Simulation summary

Cu<sub>2</sub>CrS<sub>4</sub> (space group P-42m) by r²SCAN+rVV10 (remark: doubtful) → hole effective mass (harmonic mean over directions) 0.771 m₀
Ga<sub>2</sub>AlN<sub>3</sub> (space group I-4m2), P = 2.5 GPa by G0W0+BSE → n<sub>BSE</sub>(589 nm) 2.265
Rb<sub>2</sub>SiP<sub>2</sub> (space group Ibam) by r2SCAN → crystallographic density D<sub>x</sub> 2.900 g cm⁻³, average nearest-neighbor distance ⟨d<sub>NN</sub>⟩ 2.734 Å, unit-cell parameter a 7.176 Å, lattice constant b 13.55 Å, lattice parameter c 6.147 Å, average distance from the Rb site to its 10 nearest neighbors 3.588 Å
InGa<sub>4</sub>P<sub>2</sub>As<sub>3</sub> (space group R3m), P = 2 GPa by PET-OMAD-S (machine-learned potential) (remark: without LO-TO splitting) → maximum zone-center phonon frequency (no LO-TO splitting) 373 1/cm
Li<sub>2</sub>SiSSe<sub>2</sub> (space group Cmc2<sub>1</sub>), in the Li<sub>2</sub>GeSSe<sub>2</sub> lattice by HLE16 → calculated VBM–CBM gap 2.8 eV
VMoN (space group Imma) by LDA → D(E) averaged from about 0.2 eV below to about 0.2 eV above E<sub>F</sub> 0.495 states/eV per atom
Cs<sub>2</sub>AgAs (space group Cmcm) by PBEsol → transverse elastic wave velocity in the polycrystal 1.155 km/s, Debye temperature (elastic) 117.8 K
LiNbRhGa (space group F-43m) by PET-OMat-S (machine-learned potential) → cell volume per atom 14 Å³ per atom